Computed values

fcc Cu Σ13 (431)[-111] symmetric tilt grain boundary containing Si, one solute atom per 0.98 nm² | r2SCAN meta-GGA (remark: not checked against measurements) | free-surface segregation energy from a substitutional site in bulk Cu (negative if bound) (solute left where the cleavage finds it) -0.46 eV
a-InGaZnO (In:Ga:Zn = 3:1:2), In atom (with a share of the trapped electrons; neighbours O at 2.17, 2.18, 2.19 and 2.20 Å; H at 2.41 Å; nearest metal Ga at 2.71 Å; 2.07 Å from the defect) at an O vacancy with one H 2.3 Å away (charge -1; as H on metal; the missing O was bonded to 3 In and 1 Ga; the metals nearest to the vacant site are Ga at 1.8 Å, In at 2.1 Å, In at 2.3 Å, In at 2.7 Å and Zn at 3.0 Å) | LAK on r²SCAN geometries (remark: such values missed their lab check, which had only other elements; a learned potential made the glass; the structure isn't a minimum in HSE06; it may ionize in a larger cell; metals trap two of the electrons, and in HSE06 such forms are almost never as stable as charge +1) | quadrupole coupling C_Q of ¹¹⁵In 215 MHz | field-gradient asymmetry η 0.78
(0001) face of alpha-phase Al2O3, hydroxylated to 5.1 terminally bound and 5.1 bridge-bonded OH per nm², C atom (bonded to O and 2 C; one of 2 alike) of intact adsorbed acetylacetone (enol), coverage 0.73 per nm² | r²SCAN+rVV10 (remark: a bond of the surface opens) | bond length C-O 1.31 Å | shortest bond length C-C 1.38 Å | longest bond length C-C 1.49 Å | height above the adsorbate-free surface's top heavy atom 1.6 Å
Si (Fd-3m), interstitial Ca at the 90° Shockley partial, Burgers vector 1/6⟨112⟩, line along ⟨110⟩, glide plane (111), core structure: glide set, with the double-period reconstruction, one defect per 15.4 Å of line | r2SCAN meta-GGA | distance from Ca to its nearest atom (in the bulk, charge +2) 2.58 Å | Löwdin charge of Ca (in the bulk, charge +2) 1.78 e
wurtzite AlN, defect pair of Hf on the Al site and a N vacancy defect, charge 0, spin 1, about Cs symmetry | DD-PBE0 on HSE06 geometries | net spin on all the Al atoms 0.84 electrons | net spin on all the Hf atoms 0.68 electrons | net spin on all the N atoms 0.48 electrons
GaN (F-43m), in shear on (111) along [1-10], other stresses relaxed | r2SCAN meta-GGA (remark: on a k-mesh that may miss the band edges) | calculated band gap (at 36.5% shear strain) 1.42 eV | calculated band gap (at 38.5% shear strain) 1.41 eV | calculated band gap (at 42% shear strain) 1.28 eV
InGaZnO4 (P2/m, no. 10), Re on the Ga site, Ga and Zn ordered in rows, charge +1, spin 3/2, about C1 symmetry, nucleus: In with 6 O at 2.13 to 2.25 Å, 3.7 Å from the atom with the most spin | r²SCAN on HSE06 geometries | net spin on the atom (in its Voronoi cell) 0.007 electrons
amorphous As2Se3, one HF molecule, at one cell's bottleneck, centred 2.06 Å from the nearest atom of the undisturbed glass, closest contact H to Se 2.03 Å | r²SCAN+rVV10 (remark: not checked against measurements; a learned potential made the glass; a lower path may be missing) | barrier to permeation (highest point of the easiest path through the glass, relative to the free gas) 0.30 eV | barrier to diffusion (highest point of the easiest path through the glass, relative to the lowest site) 0.82 eV | zero-point correction to the barrier to permeation 0.04 eV
alpha-quartz SiO2 (P3221, no. 154), defect pair of Al on the Si site and interstitial F, net spin 0 μB at charge 0 and 1 μB at charge -1 | r2SCAN meta-GGA (remark: the same atoms are lower as another defect; a lower electronic state was found; such values missed their lab check) | relaxation energy (charge 0, from the geometry of charge -1) 1.66 eV | relaxation energy (charge -1, from the geometry of charge 0) 4.29 eV
amorphous HfO2 surface with F at an areal density of 6.7 atoms/nm², C atom (bonded to 3 H and Al; C-Al 1.94 Å) of intact adsorbed AlMe3, coverage 0.84 per nm² | r²SCAN+rVV10 (remark: one small patch, and a learned potential made the glass; the surface is metastable, as it has a lower form) | shortest bond length C-H 1.09 Å | longest bond length C-H 1.10 Å | height above the adsorbate-free surface's top heavy atom -0.3 Å
In-Ga-O in the amorphous phase (In:Ga at. ratio 1:5), O atom (bonded to 1 In and 2 Ga; 3.73 Å from the defect) at an O vacancy with one H 2.2 Å away (charge -1; as H on metal; the missing O was bonded to 3 Ga; the metals nearest to the vacant site are Ga at 1.5 Å, Ga at 1.6 Å, Ga at 2.2 Å, In at 3.2 Å and Ga at 3.4 Å) | HSE06 on r²SCAN geometries (remark: such values missed their lab check; a learned potential made the glass; metals trap two of the electrons, and in HSE06 such forms are almost never as stable as charge +1) | quadrupole coupling C_Q of ¹⁷O 6.92 MHz
Ga-Zn-O in the amorphous phase (Ga:Zn at. ratio 1:1), O atom (bonded to 2 Ga and 1 Zn; 2.75 Å from the defect) at an O vacancy holding two H (charge 0; as two H on metals; the missing O was bonded to 2 Ga and 1 Zn; nearest metals Ga at 1.8 Å, Zn at 2.0 Å, Zn at 3.0 Å, Zn at 3.1 Å and Ga at 3.2 Å) | LAK on r²SCAN geometries (remark: such values missed their lab check; a learned potential made the glass; includes a lasting rearrangement of the glass) | quadrupole coupling C_Q of ¹⁷O 4.61 MHz
CH3I adsorbate on Mo5Si3(110), Si-terminated | rev-vdW-DF2 | shortest bond from adsorbate I to surface Mo 2.79 Å | C-H bond length within the adsorbate 1.09 Å | C-I bond length within the adsorbate 2.21 Å
diamond (C), Hg substitutional, charge -1, spin 1/2, about C3v symmetry, nucleus: C with 4 C at 1.49 to 1.57 Å, 1.49 Å from the atom with the most spin, mean of 3 alike | DD-PBE0 on HSE06 geometries | isotropic ¹³C hyperfine coupling a -18.0 MHz | axial ¹³C hyperfine coupling b (A∥ = a + 2b) -0.83 MHz | net spin on the atom (in its Voronoi cell) -0.001 electrons
amorphous WO3, reaction W-O + NH3 → W-NH2 + H-O of one molecule with one W-O bond, at one 1.83 Å bond picked for a low product, with the attacked W bonded to 6 O, and the leaving O to 2 W at an angle of 112° to the bond | rev-vdW-DF2 on r²SCAN+rVV10 geometries (remark: barely checked against measurements; a learned potential made the glass; other bonds change too; its cells are open ones, with large voids; probably about 0.2 eV too low, to judge by coupled cluster on molecules; the search is unsure in glasses with a metal; the attacked bond doesn't fully break) | transition-state energy (relative to the free gas and the empty glass) 0.00 eV | activation barrier (from the molecule's lowest state beside the bond) 1.41 eV
the transition state of the gas-phase ligand exchange AlF3 + SiCl(CH3)3 → AlClF2 + SiF(CH3)3, singlet path | ωB97X-D3(BJ) | Al-F distance (breaking bond) 1.75 Å | Al-F Mayer bond order (breaking bond) 0.71 | Si-Cl distance (breaking bond) 2.58 Å | Si-Cl Mayer bond order (breaking bond) 0.43 | Al-Cl distance (forming bond) 2.18 Å | Al-Cl Mayer bond order (forming bond) 0.81
Zr on W's site in amorphous W4N, mean over sites | RPBE on r²SCAN geometries (remark: not checked against measurements; a learned potential made the glass; only 1 site gave a value; sites were chosen for an easy hop of the host's atom) | binding energy to a neighbouring W vacancy (positive if they attract) 0.62 eV | barrier to hop into a neighbouring W vacancy 0.11 eV | activation energy of the vacancy hop relative to W's own (barrier difference less binding) -1.90 eV
diamond-cubic Ge (Fd-3m), Mn on Ge's site, at the measured lattice, charge -2, spin 5/2, about Td symmetry, nucleus: Ge with 4 Ge at 2.43 to 2.46 Å, 3.99 Å from the atom with the most spin, mean of 12 alike | r²SCAN on HSE06 geometries | net spin on the atom (in its Voronoi cell) 0.016 electrons
a-InGaZnO (In:Ga:Zn = 1:2:1), Ga atom (bonded to 5 O; 3.37 Å from the defect) at an O vacancy with one H 3.9 Å away (charge -1; as H on metal; the missing O was bonded to 2 Ga and 1 Zn; the metals nearest to the vacant site are Ga at 1.3 Å, Ga at 2.1 Å, In at 2.1 Å, Ga at 3.3 Å and Ga at 3.4 Å) | r2SCAN meta-GGA (remark: not checked against measurements; a learned potential made the glass; metals trap two of the electrons, and in HSE06 such forms are almost never as stable as charge +1; without the cell's charged background, about 0.2 eV higher per unit of positive charge; with the core hole its sign may differ) | initial-state Ga 1s binding-energy shift (relative to its element's mean in the defect-free film) -0.51 eV | initial-state Ga 1s binding-energy shift (relative to the same atom without the defect) -0.03 eV
reaction MoO2(acac)2(g) + 5/6 NH3(g) → Mo(s) + 7/4 Hacac(g) + 5/4 CO(g) + 5/12 N2(g) + 5/4 H2O(g), Hacac: acetylacetone (enol), acac: acetylacetonate | ωB97M(2) with measured sublimation enthalpies (remark: the same calculation in ωB97M-V missed its lab check) | reaction enthalpy at 298 K 1.91 eV
HCHO adsorbed on Ir(111) with a precoverage of 2.9 PF3 nm⁻², 1.03 nm² cell | RPBE//rev-vdW-DF2 (remark: the same calculation in rev-vdW-DF2 missed its lab check on clean surfaces; an adsorbed state may be short-lived) | change in adsorption energy from the clean surface (positive if weaker) 0.03 eV
beta-Si3N4 (0001) surface bearing 6.0 NH2 and 6.0 NH per nm², etch step (*N)2SiF2 + HF(g) → (*N)SiF3 + *NH (HF breaking the Si-N back bond; once the site has reacted with 1 HF; the site also has a dative bond to *NH2), 1.50 nm² cell | rev-vdW-DF2//r²SCAN+rVV10 (remark: not checked against measurements; other bonds change too) | reaction energy (from the separated reactants to the product, at the best site found) -1.46 eV
LaF3(0001), reaction La(tfac)3* → La vacancy + La(tfac)3(g) (tfac = trifluoroacetylacetonate) at a top La atom (originally bonded to 9 F), 1.33 nm² cell | HSE06-D3(BJ)//r²SCAN+rVV10 (remark: not checked against measurements; a state may be metastable) | desorption energy of the etch product 4.62 eV
the reaction SiH2I2* → SiH2I* + I* on Si-terminated NbSi2(10-12) precovered with 7.8 CH3 per nm², 1.53 nm² cell | harmonic transition-state theory on r²SCAN+rVV10//rev-vdW-DF2 (remark: the same calculation in rev-vdW-DF2 missed its lab check on clean surfaces' barriers; the surface itself rearranges; an adsorbed state may be short-lived; it may split as it lands; the saddle has no imaginary mode on a rigid slab; the layer rearranges into a higher form than its reference, and a lower one may exist; may include a further rebuilding of the surface; an earlier saddle may be higher) | log10 of the forward rate constant in s⁻¹ (200 °C) 2.2 | log10 of the forward rate constant in s⁻¹ (300 °C) 3.8 | log10 of the forward rate constant in s⁻¹ (400 °C) 5.0